Calculated properties

| formula | symmetry | case | theory | average distance from the dopant site to its 7 nearest neighbors [angstrom] | volumetric strain based on volume per atom [%] |
|---|---|---|---|---|---|
| Sr2CuO3 | Immm, no. 71 | rhenium incorporated on the strontium sublattice (Re_Sr), 1-in-10 replacement | r2SCAN meta-GGA | 2.108 | 2.571 |